SiI3OCH(CH2N(CH3)2)(CH3) adsorbate on Si-terminated NiSi2(111) | RPBE//rev-vdW-DF2 (remark: the same calculation in rev-vdW-DF2 missed its lab check) | adsorption energy (negative values indicate binding): 0.46 eV | formation energy (against CH4(g), NH3(g), H2O(g), SiH4(g), HI(g) and H2(g)): 3.89 eV
a-InGaZnO4 (6.9 OH/nm²), Al atom (bonded to 3 Cl, and to O of the surface) of intact adsorbed AlCl3, adsorbate coverage of 0.86 per nm² | r2SCAN+rVV10 (remark: one small patch, and a learned potential made the glass; the surface is metastable, as it has a lower form; a bond of the surface opens) | distance from Al to its nearest bonded Cl neighbour: 2.14 Å | longest Al–Cl bond: 2.21 Å | distance from adsorbate Al to the bonded surface O atom: 1.74 Å | z coordinate relative to the highest non-hydrogen atom of the slab without adsorbate: 1.0 Å
bare C54-TiSi2(001), O atom (bonded to 2 Si and Ti of the surface) of reacted O2 (split into 2 × O (on Si and Ti)), coverage 0.64 per nm² | PBEsol ΔSCF on r2SCAN+rVV10 geometries (remark: its lab check passed, but had no case like this; the thin slab distorts; the surface is metastable, as it has a lower form; other products may be lower) | O 1s BE (vs. E_F, one-point calibration to experiment): 531.54 eV
GeAsSe (Pnna), interstitial P | r2SCAN+rVV10 (remark: the spin is unsure; a lower state may be missing) | number of unpaired electrons in the +1 charge state: 0.0 | number of unpaired electrons in the 0 charge state: 1 | number of unpaired electrons in the -1 charge state: 0.0 | P site-projected magnetic moment inside the PAW augmentation sphere, defect charge 0: 0.00 μ_B
CaMgPb (No. 62), relaxed using the r2SCAN functional, b the shortest axis and c the longest | r²SCAN (remark: its Fermi surface is small, so slight doping could change this greatly) | ballistic conductance per unit area across the (111) plane: 0.0103 ×10¹⁵ S/m²
monoclinic ZrO2 (P21/c), Te on O's site, in its lowest form at each charge | r²SCAN (remark: the supercell may bias an open shell's anisotropy; not checked against measurements) | lowest principal value of the force dipole tensor at defect charge q = -1, Fermi level at the top of the valence band (positive when it dilates the crystal): 7.7 eV | median eigenvalue of P_ij for q = -1 and E_F = E_v (positive = lattice expansion): 19.2 eV | maximum eigenvalue of the elastic dipole tensor P_ij for q = -1 and E_F = E_VBM (positive = expansive): 38.2 eV
aqueous equilibrium [Si(C6H4O2)(OH)3]⁻ + C6H6O2 ⇌ [Si(C6H4O2)2(OH)]⁻ + 2 H2O, ligand, in any protonation state: catecholate | r2SCAN-D4/SMD//B3LYP-D4 with no outer waters (remark: not checked against measurements, and ωB97M-V/SMD's mean absolute error on binding constants is 8.1 log units) | logarithm of the equilibrium constant (log_10 K) at 25 °C: 4.2
gas-phase reaction Si(CH3)3(NHSi(CH3)3) + Si(CH3)(OSiH3)3 → Si(CH3)4 + Si(CH3)3(NHSi(OSiH3)3), second reactant: a molecular model of a methyl; surface modeled: a low-k organosilicate | PW6B95-D3(BJ)//ωB97X-D3(BJ) (remark: not checked against measurements) | Δ_rH(298 K): -9.1 kJ mol⁻¹
amorphous InGaZnO_x (In/Ga/Zn molar ratio 2/1/1), O atom (bonded to 2 In and 2 Zn; 3.70 Å from the defect) at interstitial H (charge +1; as a hydroxyl; nearest metals Zn at 2.4 Å, Ga at 2.5 Å, In at 2.7 Å, Zn at 2.8 Å and Ga at 3.1 Å) | HSE06 on r2SCAN geometries (remark: such values missed their lab check; a learned potential made the glass; the sign means little, as η is near 1) | ¹⁷O quadrupole coupling constant (C_Q): 2.85 MHz
the second transition state in the aqueous cleavage of the Si-O bond of Si(OSiH3)3-OH (a cluster model of SiO2) by F⁻ with NH4⁺, 3 further explicit waters, etchant at 1 mol/L, its parts already together, associative path; at this point: H transfer | B3LYP-D4/C-PCM (remark: a structure keeps a stray imaginary mode) | length of the Si–O bond to the leaving group: 1.804 Å | magnitude of the unstable-mode frequency: 454 cm-1
dissociation of adsorbed C2H4 into adsorbed CH2CH and H on Cu(111) | r2SCAN+rVV10//rev-vdW-DF2 (remark: the same calculation in rev-vdW-DF2 missed its lab check) | E_TS − E_IS, with the adsorbed reactant as initial state: 1.32 eV | TS energy vs. gas-phase reactant: 0.66 eV
AuCd3 (P63cm), r2SCAN structure | r2SCAN + spin-orbit coupling | ballistic conductance per unit area across the (0001) plane: 0.390 ×10¹⁵ S/m² | ballistic conductance per unit area across the (10-10) plane: 0.448 ×10¹⁵ S/m² | ballistic conductance per unit area across the (11-20) plane: 0.460 ×10¹⁵ S/m² | ballistic conductance per unit area across the (10-11) plane: 0.448 ×10¹⁵ S/m²
W substituting for one Si atom at a depth of 0.4 Å in Si-terminated NbSi2(10-12) | RPBE on rescaled rev-vdW-DF2 geometries (remark: the same calculation in rev-vdW-DF2 missed its lab check on pure metals) | substitution energy E_sub (W on the Si site, elemental solid reference states): 2.71 eV | energy change on moving the impurity to this site from an equivalent site 4.1 Å below the surface: 0.35 eV
bare Ru(0001), reaction Ru(dmbd)(CO)3 → Ru(dmbd)(CO)2* + CO* (Ru(dmbd)(CO)3 = tricarbonyl(2,3-dimethylbutadiene)ruthenium) at a full inhibitor layer of bis(dimethylamino)dimethylsilane (bound by SiMe2(NMe2)2 → SiC6H17N2* + ½ H2; 1.9 per nm²), 1.57 nm² cell, gas at 10 Pa | transition-state theory on r2SCAN+rVV10 (remark: not checked against measurements; from a constrained structure, not a true saddle; the inhibitors move aside, over an unknown barrier; the top may be a constrained point on the way into the layer; with estimated vibrations) | common logarithm of the net per-site reaction rate in s⁻¹ at 150 °C, competition from other reactions ignored: -12.5 | common logarithm of the net per-site reaction rate in s⁻¹ at 250 °C, competition from other reactions ignored: -10.6 | common logarithm of the net per-site reaction rate in s⁻¹ at 350 °C, competition from other reactions ignored: -9.3
the reaction Rh(CH2CHCH2)(CO)2(g) + 3 (CH3)2NNH2(g) → Rh(s) + 3 CH3NCH2(g) + 3 HCN(g) + 2 CO(g) + 11/2 H2(g) | RPBE//rev-vdW-DF2 (remark: this method missed its lab check, putting depositions too far uphill) | electronic energy change of the reaction, ΔE: 5.54 eV | Gibbs free energy change at 200 °C for gaseous reactants and products each at 1 bar: -2.45 eV | Gibbs free energy change at 300 °C for gaseous reactants and products each at 1 bar: -3.78 eV | Gibbs free energy change at 400 °C for gaseous reactants and products each at 1 bar: -5.12 eV
amorphous InGaZnO_x (In/Ga/Zn molar ratio 3/1/2), O atom (bonded to 3 In and 1 Zn; 2.60 Å from the defect) at interstitial H (charge -1; as H on metal; nearest metals In at 1.7 Å, Zn at 2.4 Å, Zn at 2.4 Å, Zn at 2.5 Å and In at 2.8 Å) | r²SCAN (remark: not checked against measurements; a learned potential made the glass; usually not the lowest form at this charge; without the cell's charged background, about 0.2 eV higher per unit of positive charge; with the core hole its sign may differ) | initial-state contribution to the O 1s binding energy shift from the average over O atoms in the defect-free film: -0.06 eV | initial-state ΔBE(O 1s) vs. the same atom without the defect: -0.35 eV
Ba-doped SrTiO3 perovskite (4 Ba replacing Sr per 8 f.u.), one SQS supercell, lattice and ions fully relaxed | PBEsol (remark: not checked against measurements) | relative energy ΔE referenced to 0.5 perovskite SrTiO3 and 0.5 perovskite BaTiO3: 16.9 meV per formula unit
amorphous Al2O3 network, reaction Al-O + HF → Al-F + H-O of one molecule with one Al-O bond, at one 1.91 Å bond picked as typical, with the attacked Al bonded to 5 O, and the leaving O to 4 Al at angles of 91°, 92° and 156° to the bond, before the molecule comes | r2SCAN+rVV10 (remark: a learned potential made the glass) | net Bader charge of the aluminum atom under attack: 2.50 e | Bader charge q(O) of the leaving atom: -1.68 e
intermediate complex in the gas-phase protolytic reaction between TaI5 and N2H4 forming Ta(NH2NH)I4 and HI, singlet state, with the old H-N and the new Ta-N as its only reacting bonds | ωB97M-V//ωB97X-D3(BJ) (remark: not checked against measurements) | relative enthalpy ΔH at 298 K (isolated reactants taken as zero): -67.4 kJ mol⁻¹
HfO2:Ce (Pca2₁, Ce on 6.25% of cation sites), (001) film with ε_xx = ε_yy = -3% in the film plane, one Hf30Ce2O64 SQS supercell, homogeneous reversal, former spacer layers carrying the polarization afterwards and former polar layers acting as spacers | LDA (remark: not checked against measurements) | polarization reversal barrier: 60.7 meV per formula unit | energy of the switched state relative to the initial state, with the dopant sites unchanged: 0.0 meV per formula unit | P_sp (half the switching charge along c): 61.4 μC cm⁻²
gas-phase reaction Si(NMe2)3(NiPr2) → SiH(NMe2)3 + iPrN=CMe2 | PBE0-D3(BJ) | size of the imaginary frequency along the reaction coordinate at the transition state: 495 cm-1 | TS C-H bond distance (cleaving bond): 1.865 Å | TS Si-N bond distance (cleaving bond): 2.016 Å | forming Si-H bond length in the transition state: 1.627 Å
F-substituted tetragonal MoSi2(110) (one Mo site, 2.3 Å below the Mo/Si-terminated surface), off-site relaxation of F | BEEF-vdW on rescaled rev-vdW-DF2 geometries (remark: the same calculation in rev-vdW-DF2 missed its lab check on pure metals) | E_f(F_Mo) vs. HF(g) − 0.5 H2(g) and solid Mo: 4.33 eV | energy change on moving the impurity to this site from an equivalent site 4.6 Å below the surface: -0.39 eV
tetragonal (P42/nmc) Hf0.5Zr0.5O2, clamped to the polar phase's (001) plane at -2% biaxial strain, in its own lowest orientation, one quasi-random Hf16Zr16O64 cell | r²SCAN (remark: not checked against measurements) | shortest lattice parameter of the pseudocubic cell: 4.950 Å | intermediate edge length of the pseudocubic cell: 5.161 Å | long-axis lattice parameter of the pseudocubic cell: 5.232 Å
amorphous SiBCN with 8% H (modelled as Si28B24N54C8H10), reaction Si-N + H2 → Si-H + H-N of one molecule with one Si-N bond, at one 1.74 Å bond picked as typical, with the attacked Si bonded to 4 N, and the leaving N to 1 B and 2 Si at angles of 116° and 121° to the bond | rev-vdW-DF2 on r2SCAN+rVV10 geometries (remark: barely checked against measurements; the glass is a bond-switching model; other bonds change too; this glass's gap and easiest reactions may be those of defects; probably about 0.2 eV too low, to judge by coupled cluster on molecules; the attacked bond doesn't fully break) | reaction barrier measured from the free molecule and the empty glass: 2.12 eV | E_TS − E(lowest state of the molecule beside the bond): 1.68 eV
the reaction AlH(CH3)2* → AlH(CH3)* + CH3* on Al/Ni-terminated NiAl(110) | optB88-vdW//rev-vdW-DF2 (remark: the same calculation in rev-vdW-DF2 missed its lab check) | E_TS − E_IS, with the adsorbed reactant as initial state: 0.43 eV | TS energy vs. gas-phase reactant: -1.29 eV
wurtzite aluminium nitride (No. 186), Sn substitutional on Al, charge +1, atom: Al with 4 N at 1.87 to 1.91 Å, 3.1 Å from the defect | HSE06 ΔSCF on r2SCAN geometries (remark: such values missed their lab check, which had only other elements) | Al 2p core-electron binding energy shift (ΔCEBE) relative to the pristine lattice: 0.53 eV
amorphous InGaZnO_x (In/Ga/Zn molar ratio 1/3/2), O atom (bonded to 1 In and 2 Ga; 3.21 Å from the defect) at an O vacancy holding one H (charge -1; as H on metal; the missing O was bonded to 2 Ga and 1 Zn; nearest metals Zn at 1.9 Å, Ga at 2.0 Å, Ga at 2.7 Å, Ga at 3.2 Å and In at 3.4 Å) | r²SCAN (remark: such values missed their lab check; a learned potential made the glass; metals trap two of the electrons, and in HSE06 such forms are almost never as stable as charge +1) | ¹⁷O quadrupole coupling constant (C_Q): 5.19 MHz | electric-field-gradient (EFG) asymmetry η: 0.49
zinc-blende GaP (F-43m), interstitial Si | DD-RSH-CAM (remark: a lower state may be missing; the guest may have taken a host atom's site; this method missed its lab check) | transition level (0/2+) above E_v: 1.32 eV | transition level (0/2+) below E_c: 0.99 eV
adsorbate-free Cu2O(111), ordered monolayer of the amine C6H7N (R-NH2 → RNH2*, R = phenyl), grafting density 4.84 molecules/nm², 3 per simulation cell | BEEF-vdW on rev-vdW-DF2 geometries (remark: this kind of calculation missed its lab check; such changes were mostly too negative; a non-stoichiometric surface may be more stable; not every molecule is bonded to the surface; includes a rearrangement of the surface) | work function shift ΔΦ on coating (vacuum-level step, excluding band bending): -1.61 eV
aqueous equilibrium [Co(SO4)(H2O)5] + SO4²⁻ ⇌ [Co(SO4)2(H2O)4]²⁻ + H2O, ligand, in any protonation state: sulfate | PBE0-D3(BJ)/SMD//B3LYP-D4 with 12 explicit outer waters (remark: the same calculation in ωB97M-V/SMD missed its lab check; the method's mean absolute error on like measurements is 2.2 log units) | log10 of the complex formation constant at 25 °C: 2.8
one adsorbed Rh atom on an Ni(111) substrate | RPBE (remark: the same calculation in r2SCAN+rVV10 missed its lab check on barriers) | E_d (hopping, easiest direction): 0.046 eV
Pd5In3 (No. 55), at the r2SCAN equilibrium geometry, lattice constants ordered c < a < b | LAK + Boltzmann transport with a constant relaxation time (remark: the same calculation in r2SCAN missed its lab check on Hall coefficients for a constant mean free path; the mean Hall coefficient's sign depends on the scattering that is assumed) | ordinary Hall coefficient R_0 at 295 K in a weak field parallel to a (negative for electron-like carriers): 0.131 ×10⁻¹⁰ m³/C | ordinary R_H at 295 K (H ∥ b, low-field limit, negative if electron-like): -1.08 ×10⁻¹⁰ m³/C | R_H (ordinary, B → 0, B ∥ c, T = 295 K, negative if electron-like): 0.791 ×10⁻¹⁰ m³/C | orientationally averaged weak-field ordinary Hall coefficient at 295 K: -0.052 ×10⁻¹⁰ m³/C